Calculated properties

| Formula | Case | Method | Remark | Standard Gibbs energy change at 25 °C [kJ/mol] |
|---|---|---|---|---|
| aqueous conversion of [Fe(C2H7NO)2(H2O)2]²⁺ (octahedral, quintet, ligand bound by 2 alcohol OH and 2 amine N, protonated at coordinated alcohol O ×2) to [Fe(C2H7NO)2(H2O)3]²⁺ (octahedral, quintet, ligand bound by 1 alcohol OH and 2 amine N, protonated at alcohol O and coordinated alcohol O) | balanced by liquid water; ligand, in any protonation state: ethanolamine | r²SCAN-D4/SMD//B3LYP-D4 with no outer waters | not checked against measurements | 15.2 |
| aqueous conversion of [Zr(C3H3O4)(OH)(H2O)4]²⁺ (pentagonal bipyramidal, singlet, ligand bound by 2 carboxyl O, protonated at carboxyl O) to [Zr(C3H3O4)(OH)(H2O)5]²⁺ (dodecahedral, singlet, ligand bound by 2 carboxyl O, protonated at carboxyl O) | balanced by liquid water; ligand, in any protonation state: malonate | ωB97M-V/SMD//B3LYP-D4 with no outer waters | not checked against measurements | 4.4 |
| aqueous conversion of [WO(C2O4)3]²⁻ (pentagonal bipyramidal, singlet, ligand bound by 6 carboxyl O) to [WO2(C2HO4)2(C2O4)]²⁻ (octahedral, singlet, ligand bound by 4 carboxyl O, protonated at carboxyl O ×2) | balanced by liquid water; ligand, in any protonation state: oxalate | PBE0-D3(BJ)/SMD//B3LYP-D4 with no outer waters | not checked against measurements | 25.8 |
| aqueous conversion of [Hf(C3H4O3)(H2O)6]²⁺ (dodecahedral, singlet, ligand bound by 1 alcohol O and 1 carboxyl O) to [Hf(C3H5O3)(OH)(H2O)5]²⁺ (dodecahedral, singlet, ligand bound by 1 alcohol OH and 1 carboxyl O, protonated at coordinated alcohol O) | balanced by liquid water; ligand, in any protonation state: L-lactate | PBE0-D3(BJ)/SMD//B3LYP-D4 with no outer waters | not checked against measurements | 6.8 |
| aqueous conversion of [Ge(C7H4O3)(OH)4]²⁻ (octahedral, singlet, ligand bound by 1 carboxyl O and 1 phenolic O) to [Ge(C7H4O3)(OH)4]²⁻ (trigonal bipyramidal, singlet, ligand bound by 1 phenolic O) | ligand, in any protonation state: salicylate | PBE0-D3(BJ)/SMD//B3LYP-D4 with no outer waters | not checked against measurements | 8.3 |
| aqueous conversion of [Ru(H2PO4)(OH)3(H2O)2] (octahedral, triplet, ligand bound by 1 phosphoryl O, protonated at phosphoryl O ×2) to [Ru(H2PO4)(OH)3(H2O)2] (octahedral, singlet, ligand bound by 1 phosphoryl O, protonated at phosphoryl O ×2) | ligand, in any protonation state: phosphate | r²SCAN-D4/SMD//B3LYP-D4 with no outer waters | not checked against measurements | 40.6 |
| the aqueous conversion of [Zr(C6H5O3)(OH)(H2O)4]²⁺ (pentagonal bipyramidal, singlet, ligand bound by 1 carbonyl O and 1 phenolic O) to [Zr(C6H5O3)(OH)(H2O)5]²⁺ (dodecahedral, singlet, ligand bound by 1 carbonyl O and 1 phenolic O) | balanced by liquid water; ligand, in any protonation state: maltolate | r²SCAN-D4/SMD//B3LYP-D4 with no outer waters | not checked against measurements | 14.5 |
| aqueous conversion of [SiO(C6H5O)(OH)2]⁻ (tetrahedral, singlet, ligand bound by 1 phenolic O) to [Si(C6H5O)(OH)4]⁻ (trigonal bipyramidal, singlet, ligand bound by 1 phenolic O) | balanced by liquid water; ligand, in any protonation state: phenolate | ωB97M-V/SMD//B3LYP-D4 with no outer waters | not checked against measurements | 1.5 |
| aqueous conversion of [Pb(H3SiO4)2(H2O)2] (distorted seesaw, singlet, ligand bound by 2 O, protonated at O ×6) to [Pb(H3SiO4)2(H2O)] (trigonal pyramidal, singlet, ligand bound by 2 O, protonated at O ×6) | balanced by liquid water; ligand, in any protonation state: silicate | PBE0-D3(BJ)/SMD//B3LYP-D4 with no outer waters | not checked against measurements | -11.9 |
| aqueous conversion of [Mn(C2H5O7P2)(H2O)4]⁻ (octahedral, sextet, ligand bound by 2 phosphoryl O, protonated at alcohol O and phosphoryl O) to [Mn(C2H5O7P2)(H2O)3]⁻ (octahedral, sextet, ligand bound by 3 phosphoryl O, protonated at alcohol O and phosphoryl O) | balanced by liquid water; ligand, in any protonation state: 1-hydroxyethane-1,1-diphosphonate | ωB97M-V/SMD//B3LYP-D4 with 12 explicit outer waters and a learned potential's vibrations | not checked against measurements; unsure by about 10 kJ/mol | 18.0 |
| aqueous conversion of [Fe(C8H4O4)(H2O)4]⁺ (octahedral, sextet, ligand bound by 2 carboxyl O) to [Fe(C8H5O4)(OH)(H2O)3]⁺ (octahedral, sextet, ligand bound by 2 carboxyl O, protonated at carboxyl O) | balanced by liquid water; ligand, in any protonation state: phthalate | PBE0-D3(BJ)/SMD//B3LYP-D4 with no outer waters | not checked against measurements | 13.4 |
| the aqueous conversion of [Co(C2H5O7P2)(H2O)3] (octahedral, quintet, ligand bound by 1 alcohol O and 2 phosphoryl O, protonated at phosphoryl O ×2) to [Co(C2H5O7P2)(H2O)4] (octahedral, quintet, ligand bound by 2 phosphoryl O, protonated at phosphoryl O ×2) | balanced by liquid water; ligand, in any protonation state: 1-hydroxyethane-1,1-diphosphonate | ωB97M-V/SMD//B3LYP-D4 with no outer waters | not checked against measurements; a ligand is largely a radical, so the oxidation state is only formal | 5.4 |
| aqueous conversion of [ScCl(H2O)5]²⁺ (octahedral, singlet) to [ScCl(H2O)6]²⁺ (pentagonal bipyramidal, singlet) | water gained or lost referenced to the liquid | r²SCAN-D4/SMD//B3LYP-D4 with no outer waters | not checked against measurements | 7.6 |
| aqueous conversion of [As(C3H2O4)(OH)2]⁻ (seesaw, singlet, ligand bound by 2 carboxyl O) to [AsO(C3H2O4)]⁻ (trigonal pyramidal, singlet, ligand bound by 2 carboxyl O) | balanced by liquid water; ligand, in any protonation state: malonate | PBE0-D3(BJ)/SMD//B3LYP-D4 with no outer waters | not checked against measurements | 11.8 |
| the aqueous conversion of [Au(SO4)(OH)(H2O)2] (square planar, singlet, ligand bound by 1 sulfuryl O) to [Au(SO4)(OH)(H2O)] (square planar, singlet, ligand bound by 2 sulfuryl O) | balanced by liquid water; ligand, in any protonation state: sulfate | LC-ωPBE-D3(BJ)/SMD//B3LYP-D4 with no outer waters | not checked against measurements | 8.8 |
| aqueous conversion of [Bi(SO4)(OH)(H2O)5] (distorted pentagonal bipyramidal, singlet, ligand bound by 1 sulfuryl O) to [Bi(SO4)(OH)(H2O)4] (pentagonal bipyramidal, singlet, ligand bound by 2 sulfuryl O) | balanced by liquid water; ligand, in any protonation state: sulfate | LC-ωPBE-D3(BJ)/SMD//B3LYP-D4 with no outer waters | not checked against measurements | -10.4 |
| the aqueous conversion of [Hf(C7H4O3)(OH)2(H2O)3] (distorted capped trigonal prismatic, singlet, ligand bound by 1 carboxyl O and 1 phenolic O) to [Hf(C7H5O3)(OH)3(H2O)] (octahedral, singlet, ligand bound by 2 carboxyl O, protonated at phenolic O) | balanced by liquid water; ligand, in any protonation state: salicylate | PBE0-D3(BJ)/SMD//B3LYP-D4 with no outer waters | not checked against measurements | -6.8 |
| aqueous conversion of [Sn(C6H4O7)(H2O)]²⁻ (seesaw, singlet, ligand bound by 1 alcohol O and 2 carboxyl O) to [Sn(C6H4O7)]²⁻ (trigonal pyramidal, singlet, ligand bound by 1 alcohol O and 2 carboxyl O) | balanced by liquid water; ligand, in any protonation state: citrate | ωB97M-V/SMD//B3LYP-D4 with 12 explicit outer waters and a learned potential's vibrations | not checked against measurements; unsure by about 10 kJ/mol | 33.0 |
| aqueous conversion of [Mn(C3H2O4)2(H2O)2]²⁻ (octahedral, sextet, ligand bound by 4 carboxyl O) to [Mn(C3H2O4)2(H2O)]²⁻ (trigonal bipyramidal, sextet, ligand bound by 4 carboxyl O) | balanced by liquid water; ligand, in any protonation state: malonate | ωB97M-V/SMD//B3LYP-D4 with no outer waters | not checked against measurements | 5.6 |
| aqueous conversion of [WO(C6H4O2)2(OH)]⁻ (distorted octahedral, singlet, ligand bound by 4 phenolic O) to [WO2(C6H4O2)(C6H5O2)(H2O)]⁻ (octahedral, singlet, ligand bound by 3 phenolic O, protonated at phenolic O) | balanced by liquid water; ligand, in any protonation state: catecholate | ωB97M-V/SMD//B3LYP-D4 with no outer waters | not checked against measurements | 10.9 |
| the aqueous conversion of [Pb(C2H3O2)2(H2O)] (square pyramidal, singlet, ligand bound by 4 carboxyl O) to [Pb(C2H3O2)2(H2O)2] (square pyramidal, singlet, ligand bound by 3 carboxyl O) | balanced by liquid water; ligand, in any protonation state: acetate | ωB97M-V/SMD//B3LYP-D4 with 12 explicit outer waters and a learned potential's vibrations | not checked against measurements; unsure by about 10 kJ/mol | 2.0 |
| aqueous conversion of [Cu(C7H6N2)(H2O)5]²⁺ (octahedral, doublet, ligand bound by 1 ring N, protonated at ring N) to [Cu(C7H6N2)(H2O)4]²⁺ (square pyramidal, doublet, ligand bound by 1 ring N, protonated at ring N) | balanced by liquid water; ligand, in any protonation state: benzimidazole | ωB97M-V/SMD//B3LYP-D4 with no outer waters | not checked against measurements | 3.1 |
| the aqueous conversion of [Ti(H2PO4)(H3PO4)(OH)(H2O)3]²⁺ (octahedral, singlet, ligand bound by 2 phosphoryl O, protonated at phosphoryl O ×5) to [Ti(H3PO4)2(OH)2(H2O)2]²⁺ (octahedral, singlet, ligand bound by 2 phosphoryl O, protonated at phosphoryl O ×6) | balanced by liquid water; ligand, in any protonation state: phosphate | LC-ωPBE-D3(BJ)/SMD//B3LYP-D4 with no outer waters | not checked against measurements | 16.7 |
| the aqueous conversion of [Sn(C3H2O4)(OH)3(H2O)]⁻ (distorted octahedral, singlet, ligand bound by 2 carboxyl O) to [Sn(C3H2O4)(OH)3]⁻ (trigonal bipyramidal, singlet, ligand bound by 2 carboxyl O) | balanced by liquid water; ligand, in any protonation state: malonate | LC-ωPBE-D3(BJ)/SMD//B3LYP-D4 with no outer waters | not checked against measurements | 12.0 |